weberite-type TaY₃O₇ in C222₁
functional: r2SCAN
Hill-averaged shear modulus G_H: 86.84 GPa
VRH Young's modulus: 217.8 GPa
polycrystalline Poisson's ratio ν (Hill average): 0.254
isotropic aggregate V_P: 6.441 km s⁻¹
S-wave velocity of the polycrystalline material: 3.700 km s⁻¹
Debye temperature from elastic constants: 516.2 K

rhombohedral ordered MgZr₀.₅Ti₀.₅O₃ in R3
functional: SevenNet-0+D3(BJ) (machine-learned potential)
Hill-averaged shear modulus G_H: 75.81 GPa
VRH Young's modulus: 197.2 GPa
max. Γ phonon freq. (computed cell): 732.9 cm-1
energy of mixing ΔE_mix (reference states: MgTiO₃ and MgZrO₃, both in space group R3c): 13.34 meV per atom
polycrystalline Poisson's ratio ν (Hill average): 0.301
isotropic aggregate V_P: 7.873 km s⁻¹

tetragonal Nb₂HfSi₂ in P4/mbm
functional: PET-OMat-S (machine-learned potential)
Hill-averaged shear modulus G_H: 100.2 GPa
VRH Young's modulus: 251.8 GPa
second-order elastic constant C11: 316.3 GPa
second-order elastic constant C12: 97.26 GPa
second-order elastic constant C13: 110.6 GPa
second-order elastic constant C33: 285.0 GPa

monoclinic In₃BAs₂Sb₂ in Cm
functional: MACE-MPA-0+D3(BJ) (machine-learned potential)
Hill-averaged shear modulus G_H: 18.66 GPa
VRH Young's modulus: 50.50 GPa
polycrystalline Poisson's ratio ν (Hill average): 0.353
empirical-model Hv: 2.817 GPa
isotropic aggregate V_P: 3.788 km s⁻¹
S-wave velocity of the polycrystalline material: 1.804 km s⁻¹

rhombohedral Hf₄TeSe₃H₄I₄ in R3m
functional: rVV10
Hill-averaged shear modulus G_H: 22.07 GPa
VRH Young's modulus: 55.93 GPa
second-order elastic constant C11: 125.4 GPa
second-order elastic constant C12: 37.42 GPa
second-order elastic constant C13: 10.66 GPa
second-order elastic constant C33: 45.49 GPa

Sn3Ge4S3Te4 in Cm
functional: PET-OMAD-S (machine-learned potential)
Hill-averaged shear modulus G_H: 21.70 GPa
VRH Young's modulus: 54.78 GPa
polycrystalline Poisson's ratio ν (Hill average): 0.263

hexagonal In₂SrN₂ in P6₃/mmc
functional: PET-MAD-S 1.6+D3(BJ) (machine-learned potential)
Hill-averaged shear modulus G_H: 56.10 GPa
VRH Young's modulus: 141.1 GPa
second-order elastic constant C11: 177.5 GPa
second-order elastic constant C12: 49.29 GPa
second-order elastic constant C13: 46.82 GPa
second-order elastic constant C33: 240.2 GPa

tetragonal CaCsHCl₂ in P4/mmm
functional: HSE06
Hill-averaged shear modulus G_H: 15.62 GPa
VRH Young's modulus: 38.87 GPa
second-order elastic constant C11: 56.26 GPa
second-order elastic constant C12: 10.71 GPa
second-order elastic constant C13: 13.13 GPa
second-order elastic constant C33: 42.59 GPa